First-principles data

## Bi5Pd6AsSb2 (P1), close pair
DFT (r2SCAN) results
density of states within about 0.4 eV of the Fermi energy: 0.423 states/eV per atom

## Ga2Co3Fe3 (Pmmm)
hybrid DFT (HSE06) results
density of states within about 0.4 eV of the Fermi energy: 0.263 states/eV per atom
spin polarization near the Fermi level: -5.36 %
maximum spin magnetic moment on a single atom: 3.235 μB

## LaPdCd (P31m), Li substituting for Pd (next to 3 Cd and 6 La), 1 in 9
r2SCAN+SOC results
density of states within about 0.4 eV of the Fermi energy: 0.709 states/eV per atom

## Zn3Ni4Fe (P4/mmm), Pt-for-Ni substitution (next to 4 Ni and 8 Zn), 25% Pt
WC results
density of states within about 0.4 eV of the Fermi energy: 0.537 states/eV per atom
spin polarization near the Fermi level: -39.43 %
net μ_spin per cell: 3.694 μB
maximum spin magnetic moment on a single atom: 2.942 μB

## Rh2IrV (P4/mmm), neutral C interstitial defect, 32-atom cell
SCAN results
density of states within about 0.4 eV of the Fermi energy: 0.622 states/eV per atom

## Bi2Sr4Sb (I-42d), neutral interstitial Sr, 28-atom cell
r2SCAN+SOC results
density of states within about 0.4 eV of the Fermi energy: 0.401 states/eV per atom

## VTi9Si6 (P312), neutral Ti vacancy defect (site 3 of 4), 32-atom cell
hybrid DFT (HSE06) results
density of states within about 0.4 eV of the Fermi energy: 0.423 states/eV per atom

## ordered Sr0.75Ca0.25Al2 (Cm), neutral Al vacancy defect (site 2 of 4), 36-atom cell
DFT (r2SCAN) results
density of states within about 0.4 eV of the Fermi energy: 0.468 states/eV per atom

## ordered TaPtSe2.5Te1.5 (P3m1)
r2SCAN+D3(BJ) results
density of states within about 0.4 eV of the Fermi energy: 0.390 states/eV per atom

## ordered Sn0.0625Si0.9375 (P3m1), neutral interstitial Si, 64-atom cell
HSE03 results
remark: doubtful: a label or description may not fit the structure that was computed
density of states within about 0.4 eV of the Fermi energy: 0.070 states/eV per atom

## Al7Ag (Fm-3m), Cd-for-Ag substitution, 1 in 4
hybrid DFT (HSE06) results
remark: doubtful
density of states within about 0.4 eV of the Fermi energy: 0.292 states/eV per atom

## half-Heusler MgPdSb (F-43m), Sn substituting for Sb, 12.5% Sn
WC results
density of states within about 0.4 eV of the Fermi energy: 0.381 states/eV per atom